Computed values

At the PBEsol on r2SCAN geometries level, vacancy-mediated migration of K in Ti2AlN (titanium aluminum nitride) in P63/mmc, No. 194 (on Al's site, paired with a vacancy of Al) (remark: the same calculation in r2SCAN missed its lab check; diffusion in real samples may be far faster) shows an Ea for diffusion, equilibrium cv, vs. bulk Al of 3.55 eV.
According to DFT (r2SCAN), vacancy-mediated migration of Mo in AuAl2 intermetallic in Fm-3m, No. 225 (on Al's site, paired with a vacancy of Al, rich limits set by the pure elements or spontaneous vacancies, ignoring other compounds) (remark: this method missed its lab check; may not be converged with the cell's size; diffusion in real samples may be far faster) has a diffusion activation energy at the equilibrium vacancy concentration under Au-rich conditions of 2.18 eV and a diffusion activation energy at the equilibrium vacancy concentration under Al-rich conditions of 2.91 eV.
At the optB86b-vdW on r2SCAN geometries level, vacancy-mediated migration of Sn in NbC (niobium carbide) in Fm-3m, No. 225 (on Nb's site, paired with a vacancy of Nb, rich limits set by the pure elements or spontaneous vacancies, ignoring other compounds) (remark: the same calculation in r2SCAN missed its lab check; an upper bound; diffusion in real samples may be far faster) shows a diffusion activation energy at the equilibrium vacancy concentration under Nb-rich conditions of 8.35 eV and a diffusion activation energy at the equilibrium vacancy concentration under C-rich conditions of 8.22 eV.
According to PBEsol on r2SCAN geometries, Zr migration by the vacancy mechanism in Pd2Si in P-62m (on Pd's site, paired with a vacancy of Pd, rich limits set by the pure elements or spontaneous vacancies, ignoring other compounds) (remark: the same calculation in r2SCAN missed its lab check; the whole cell distorts, so it may depend on the cell's size; diffusion in real samples may be far faster) has a diffusion activation energy at the equilibrium vacancy concentration under Pd-rich conditions of 3.13 eV and a diffusion activation energy at the equilibrium vacancy concentration under Si-rich conditions of 1.98 eV.
At the RPBE on r2SCAN geometries level, vacancy-mediated migration of Sn in W in Pm-3n, No. 223 (on W's site, paired with a vacancy of W) (remark: the same calculation in r2SCAN missed its lab check on differences between solutes) shows an activation energy of diffusion with equilibrium vacancies of 5.85 eV and an Ea for diffusion at constant cv of 2.38 eV.
At the RPBE on r2SCAN geometries level, W migration by the vacancy mechanism in Ru2Al3 in I4/mmm (on Ru's site, paired with a vacancy of Ru, rich limits set by the pure elements or spontaneous vacancies, ignoring other compounds) (remark: the same calculation in r2SCAN missed its lab check; an upper bound; diffusion in real samples may be far faster) shows a diffusion activation energy at the equilibrium vacancy concentration under Ru-rich conditions of 5.14 eV and a diffusion activation energy at the equilibrium vacancy concentration under Al-rich conditions of 3.46 eV.
According to DFT (r2SCAN), vacancy-mediated migration of K in Cu in Fm-3m, No. 225 (on Cu's site, paired with a vacancy of Cu) (remark: this method missed its lab check on differences between solutes) has an activation energy of diffusion with equilibrium vacancies of 1.24 eV and an Ea for diffusion at constant cv of 0.08 eV.
According to PBEsol on r2SCAN geometries, Si diffusion via vacancies in RhSi (rhodium silicide) in Pnma, No. 62 (self-diffusion, axes b < a < c, rich limits set by the pure elements or spontaneous vacancies, ignoring other compounds) (remark: the same calculation in r2SCAN missed its lab check; a lower path may be missing; diffusion in real samples may be far faster) has a diffusion activation energy at the equilibrium vacancy concentration under Rh-rich conditions of 2.70 eV and a diffusion activation energy at the equilibrium vacancy concentration under Si-rich conditions of 4.47 eV.
At the optB86b-vdW on r2SCAN geometries level, vacancy-mediated migration of Hf in Ti2N (titanium nitride) in P42/mnm, No. 136 (on Ti's site, paired with a vacancy of Ti, rich limits set by the pure elements or spontaneous vacancies, ignoring other compounds) (remark: the same calculation in r2SCAN missed its lab check; diffusion in real samples may be far faster) shows a diffusion activation energy at the equilibrium vacancy concentration under Ti-rich conditions of 6.08 eV and a diffusion activation energy at the equilibrium vacancy concentration under N-rich conditions of 3.91 eV.
According to DFT (r2SCAN), Re migration by the vacancy mechanism in ZrC in Fm-3m (on Zr's site, paired with a vacancy of Zr, rich limits set by the pure elements or spontaneous vacancies, ignoring other compounds) (remark: this method missed its lab check; a lower path may be missing; diffusion in real samples may be far faster) has a diffusion activation energy at the equilibrium vacancy concentration under Zr-rich conditions of 11.26 eV and a diffusion activation energy at the equilibrium vacancy concentration under C-rich conditions of 10.11 eV.
According to optB86b-vdW on r2SCAN geometries, vacancy-mediated migration of Pt in Ni3Si (nickel silicide) in Pm-3m, No. 221 (on Ni's site, paired with a vacancy of Ni, rich limits set by the pure elements or spontaneous vacancies, ignoring other compounds) (remark: the same calculation in r2SCAN missed its lab check; an upper bound; diffusion in real samples may be far faster) has a diffusion activation energy at the equilibrium vacancy concentration under Ni-rich conditions of 2.50 eV and a diffusion activation energy at the equilibrium vacancy concentration under Si-rich conditions of 1.90 eV.
At the PBEsol on r2SCAN geometries level, vacancy-mediated migration of K in Ni2Al3 intermetallic in P-3m1, No. 164 (on Ni's site, paired with a vacancy of Ni, rich limits set by the pure elements or spontaneous vacancies, ignoring other compounds) (remark: the same calculation in r2SCAN missed its lab check; an upper bound; diffusion in real samples may be far faster) shows a diffusion activation energy at the equilibrium vacancy concentration under Ni-rich conditions of 2.60 eV and a diffusion activation energy at the equilibrium vacancy concentration under Al-rich conditions of 1.05 eV.
According to PBEsol on r2SCAN geometries, K migration by the vacancy mechanism in NbSi2 in P6222 (on Si's site, paired with a vacancy of Si, rich limits set by the pure elements or spontaneous vacancies, ignoring other compounds) (remark: the same calculation in r2SCAN missed its lab check; diffusion in real samples may be far faster) has a diffusion activation energy at the equilibrium vacancy concentration under Nb-rich conditions of 2.08 eV and a diffusion activation energy at the equilibrium vacancy concentration under Si-rich conditions of 3.07 eV.
According to PBEsol on r2SCAN geometries, vacancy-mediated migration of Rh in NbN (niobium nitride) in P-6m2, No. 187 (on N's site, paired with a vacancy of N, rich limits set by the pure elements or spontaneous vacancies, ignoring other compounds) (remark: the same calculation in r2SCAN missed its lab check; an upper bound; diffusion in real samples may be far faster) has a diffusion activation energy at the equilibrium vacancy concentration under Nb-rich conditions of 4.25 eV and a diffusion activation energy at the equilibrium vacancy concentration under N-rich conditions of 6.91 eV.
At the PBEsol on r2SCAN geometries level, vacancy-mediated migration of Sb in W2C (tungsten carbide) in P-31m, No. 162 (on W's site, paired with a vacancy of W, rich limits set by the pure elements or spontaneous vacancies, ignoring other compounds) (remark: the same calculation in r2SCAN missed its lab check; diffusion in real samples may be far faster) shows a diffusion activation energy at the equilibrium vacancy concentration under W-rich conditions of 3.89 eV and a diffusion activation energy at the equilibrium vacancy concentration under C-rich conditions of 3.79 eV.
At the RPBE on r2SCAN geometries level, Al migration by the vacancy mechanism in RhAl in Pm-3m (self-diffusion, rich limits set by the pure elements or spontaneous vacancies, ignoring other compounds) (remark: the same calculation in r2SCAN missed its lab check; diffusion in real samples may be far faster) shows a diffusion activation energy at the equilibrium vacancy concentration under Rh-rich conditions of 1.92 eV and a diffusion activation energy at the equilibrium vacancy concentration under Al-rich conditions of 3.51 eV.